First-principles data

formula & space group & case & functional & remark & result \\
\hline
Zr$_{4}$Ca$_{3}$SrN$_{8}$ & C2/m & - & PBEsol & - & bulk modulus 174 GPa \\
Pt5P2 & C2/c & (001) surface, 3.7 Å film & PBEsol & doubtful & density of states within about 0.2 eV of the Fermi level 0.534 states/eV per atom \\
Zn$_{3}$CdMgTe$_{5}$ & Imm2 & - & PBEsol & without LO-TO splitting & highest zone-center phonon 288 cm-1 \\
GaCuTa$_{4}$ & P4/mcc & neutral Ta-on-Cu antisite, 24 atoms/cell & EV93 & - & density of states within about 0.4 eV of the Fermi level 0.664 states/eV per atom \\
SrSbAsO$_{6}$(11$\bar{2}$0) surface & P312 & t$_{film}$ = 5.1 Å & HSE06 & - & surface energy 0.8 J/m2 \\
V$_{2}$CGe & R3m & neutral vanadium-site vacancy (site 1 of 2), 28 atoms/cell & r2SCAN+rVV10 & - & density of states within about 0.4 eV of the Fermi level 0.558 states/eV per atom \\
Al$_{2}$Cu$_{4}$Ni(010) surface & Cm & t$_{film}$ = 3.6 Å & HSEsol & - & computed band gap 0.0 eV \\
TlFeS2 & C2/m & (100) surface, 15.1 Å film & LDA & not the ground state; doubtful & work function 4.1 eV \\
Ti3WMo2B4 & Amm2 & neutral Mo-on-Ti antisite (10-fold site), 30-atom cell, from the pure elements & PET-OMat-S (machine-learned potential) & - & formation energy 0.2 eV \\
TaZr$_{2}$Ge$_{2}$(100) surface & P4/mbm & t$_{film}$ = 10.4 Å & HSE06 & doubtful: it includes the strain energy of another functional's geometry & surface energy 2.6 J/m2 \\
Mo$_{4}$WSi$_{3}$(101) surface & I4/mcm & t$_{film}$ = 4.4 Å & HSE06 & - & computed band gap 0.0 eV \\
InSn3Se4 & P4/mmm & (110) surface, 5.9 Å film & HSE03 & - & density of states within about 0.2 eV of the Fermi level 0.146 states/eV per atom \\